When cubic Mg3Si6P8 (P4332, #212) is calculated with r2SCAN, the zz component of the Si electric-field-gradient tensor in its principal axis system is 3.14 ×10²¹ V/m² and the (Vxx − Vyy)/Vzz at the Si site is 0.76.
We ran r2SCAN on tetragonal Ca4Pt3Au (P4/mmm, #123) and found that its unscreened Drude plasma frequency ħω_p is 4.79 eV, its unscreened plasma energy (minimum over polarisation directions) is 4.72 eV, its lowest plasmon frequency is 10.30 eV, its localised surface plasmon Q factor (−ε1/ε2) for 633 nm light is 0.90, its fraction of incident sunlight absorbed by an opaque specimen is 35 % and its luminous transmittance of a 10 nm thick film is 33 %.
We ran HSE06 on monoclinic GaAl2P3 (Cc, #9) and found that its calculated min. direct gap is 2.63 eV and its calculated band gap with SOC is 2.27 eV.
When CuAu2 (I4/mmm) is calculated with r2SCAN, the Re(ε) at 633 nm is -8.7 and the imaginary part of the dielectric function at 633 nm is 6.9.
We ran r2SCAN on orthorhombic LaAuZn4 (Cmcm, #63) and found that its Re(ε) at 633 nm is -12 and its imaginary part of the dielectric function at 633 nm is 14.
We ran r2SCAN on TmMn6Ga2Sn4 (P6/mmm) and found that its Ga 4p electron count per atom (filled states) is 2.7, its DOS-weighted average of E − EF over occupied Ga 4p states is -2.93 eV, its Sn 5s electron count per atom (filled states) is 1.5, its DOS-weighted average of E − EF over occupied Sn 5s states is -7.53 eV, its Sn 5p electron count per atom (filled states) is 2.9 and its DOS-weighted average of E − EF over occupied Sn 5p states is -3.39 eV.
We ran r²SCAN+U on orthorhombic KMnF3 (Pnma, #62) and found that its mean Bader charge on potassium atoms is 0.90 e, its mean Bader charge on manganese atoms is 1.64 e and its mean Bader charge on fluorine atoms is -0.85 e.
We ran r2SCAN on TiMnRhIr (F-43m) and found that its mean atoms-in-molecules (AIM) basin volume for Ti is 8.8 Å³, its mean atoms-in-molecules (AIM) basin volume for Mn is 10.2 Å³, its mean atoms-in-molecules (AIM) basin volume for Rh is 17.6 Å³ and its mean atoms-in-molecules (AIM) basin volume for Ir is 20.9 Å³.
We ran r2SCAN on tetragonal SrPd2SnP (P4/nmm, #129) and found that its zz component of the Sr electric-field-gradient tensor in its principal axis system is 1.86 ×10²¹ V/m², its (Vxx − Vyy)/Vzz at the Sr site is 0.00, its modulus of the strontium nuclear quadrupole coupling e²Qq/h is 13.7 MHz, its position of the highest-frequency peak in the strontium NQR spectrum is 2.28 MHz, its zz component of the Sn electric-field-gradient tensor in its principal axis system is -13.8 ×10²¹ V/m² and its (Vxx − Vyy)/Vzz at the Sn site is 0.00.
When monoclinic Mn2(TeO3)Br2 (P21/m, #11) is calculated with r²SCAN+U+rVV10, the enthalpy of formation is -1.44 eV/atom.
When trigonal GaGeO3 (P-31m, #162) is calculated with r2SCAN, the dE_g/dP is 80.1 meV/GPa, the calculated ∂Eg/∂(ln V) is -10.7 eV, the calculated volume deformation potential of the minimum direct band gap is -11.8 eV and the K is 133 GPa.
We ran r2SCAN on tetragonal Pd2Hg5 (P4/mbm, #127) and found that its unscreened Drude plasma frequency ħω_p is 5.32 eV, its localised surface plasmon Q factor (−ε1/ε2) for 633 nm light is 0.60, its fraction of incident sunlight absorbed by an opaque specimen is 32 %, its luminous transmittance of a 10 nm thick film is 32 %, its hyperbolic window width is 0.00 eV and its mean ε2 over 800–2500 nm (interband only, no Drude term) is 47.
When monoclinic Zr3Pd7Si4 (C2/m, #12) is calculated with r2SCAN, the absorption cross section per particle volume (C_abs/V) for a small sphere immersed in water, 400 to 700 nm is 15 μm²/μm³ and the absorption cross section per particle volume (C_abs/V) for a small sphere immersed in water, 700 to 1350 nm is 5.1 μm²/μm³.
We ran r2SCAN on Sc4CoBi (C2/c) and found that its Sc 3d electron count per atom (filled states) is 1.9, its DOS-weighted average of E − EF over occupied Sc 3d states is -1.48 eV, its Co 3d electron count per atom (filled states) is 7.9, its DOS-weighted average of E − EF over occupied Co 3d states is -2.01 eV, its Bi 6s electron count per atom (filled states) is 1.7 and its DOS-weighted average of E − EF over occupied Bi 6s states is -11.58 eV.
When monoclinic RbCuPtSe3 (P21/m, #11) is calculated with r²SCAN+rVV10, the Rb 4p electron count per atom (filled states) is 6.0, the DOS-weighted average of E − EF over occupied Rb 4p states is -12.19 eV, the Cu 3d electron count per atom (filled states) is 9.7, the DOS-weighted average of E − EF over occupied Cu 3d states is -2.60 eV, the Pt 5d electron count per atom (filled states) is 8.4 and the DOS-weighted average of E − EF over occupied Pt 5d states is -4.80 eV.
We ran r²SCAN+U on CuNi2SbO6 (P1) and found that its Cu 3d electron count per atom (filled states) is 9.2, its mean energy of the filled copper 3d states measured from the valence band edge is -3.42 eV, its Ni 3d electron count per atom (filled states) is 8.1, its mean energy of the filled nickel 3d states measured from the valence band edge is -3.16 eV, its Sb 5s electron count per atom (filled states) is 0.7 and its mean energy of the filled antimony 5s states measured from the valence band edge is -8.47 eV.
We ran r2SCAN on tetragonal Ba2Ag3InAl4 (P-4m2, #115) and found that its shear modulus is 26.9 GPa, its elastic modulus is 69.3 GPa, its Poisson ratio (ν) is 0.29, its density is 5.62 g/cm3, its K is 54.9 GPa and its universal elastic anisotropy index is 0.80.
We ran r²SCAN+rVV10 on K2P3 (Fmmm) and found that its effective mass of electrons is 0.63 m0.
When orthorhombic La2PtCuGe4 (Amm2, #38) is calculated with r2SCAN, the nearest-neighbour Cu–Ge distance is 2.39 angstrom, the nearest-neighbour Pt–Ge distance is 2.47 angstrom and the nearest-neighbour La–Ge distance is 3.21 angstrom.
When monoclinic CaY3Mg6 (P21/m, #11) is calculated with r2SCAN, the nearest-neighbour Mg–Mg distance is 3.16 angstrom, the nearest-neighbour Ca–Mg distance is 3.22 angstrom and the nearest-neighbour Y–Mg distance is 3.22 angstrom.
When Ba3Rh2In4 (C2/m) is calculated with r2SCAN, the enthalpy of formation is -0.51 eV/atom.
When Y4GeSb2Se (P2/m) is calculated with r²SCAN+rVV10 (remark: metallic, and in good metals electrons carry most of the heat), the Pugh ratio (K/G) is 1.60, the longitudinal acoustic velocity is 4.72 km s⁻¹, the transverse acoustic velocity is 2.76 km s⁻¹, the vm is 3.06 km s⁻¹, the ΘD is 303 K and the minimum lattice contribution to the thermal conductivity is 0.63 W/m·K.
We ran r2SCAN on MgAu2In2 (Pmmn) (remark: metallic, and in good metals electrons carry most of the heat) and found that its Pugh ratio (K/G) is 2.91, its longitudinal acoustic velocity is 3.40 km s⁻¹, its transverse acoustic velocity is 1.65 km s⁻¹, its vm is 1.86 km s⁻¹, its ΘD is 200 K and its minimum lattice contribution to the thermal conductivity is 0.49 W/m·K.
We ran r²SCAN+rVV10 on rhombohedral BaTi4Te8 (R-3m, #166) and found that its volume is 33.4 Å^3/atom.
We ran r2SCAN on orthorhombic Ti4PdZn3 (Pmma, #51) and found that its volume is 15.4 Å^3/atom.
We ran HSE06 on orthorhombic Ag2(NO3)Br (Pnma, #62) and found that its calculated min. direct gap is 3.44 eV and its calculated band gap with SOC is 3.10 eV.
We ran r2SCAN on trigonal Ca3Au4Zn2In2 (P-3m1, #164) and found that its nearest-neighbour Au–Zn distance is 2.66 angstrom, its nearest-neighbour Au–In distance is 2.80 angstrom and its nearest-neighbour Ca–Au distance is 2.99 angstrom.
We ran r2SCAN on cubic MgCu4Ge (F-43m, #216) and found that its reflectivity at 450 nm is 62 %, its reflectivity at 550 nm is 64 %, its reflectivity at 633 nm is 73 % and its reflectivity at 650 nm is 74 %.
We ran r2SCAN on orthorhombic Sr2AuGeSi2 (Fmmm, #69) and found that its mean Bader charge on strontium atoms is 1.41 e, its mean Bader charge on gold atoms is -1.26 e, its mean Bader charge on germanium atoms is -0.81 e and its mean Bader charge on silicon atoms is -0.37 e.
We ran HSE06 on C2H5Cd2N5O8S2 (P-1) and found that its calculated min. direct gap is 4.33 eV and its calculated band gap with SOC is 4.19 eV.
When orthorhombic Ag2GeO4 (Fddd, #70) is calculated with HSE06, the calculated min. direct gap is 1.56 eV.
When triclinic Fe2Co5 (P-1, #2) is calculated with r2SCAN (remark: metallic, and in good metals electrons carry most of the heat), the Pugh ratio (K/G) is 1.85, the longitudinal acoustic velocity is 6.33 km s⁻¹, the transverse acoustic velocity is 3.55 km s⁻¹, the vm is 3.95 km s⁻¹, the ΘD is 525 K and the minimum lattice contribution to the thermal conductivity is 1.5 W/m·K.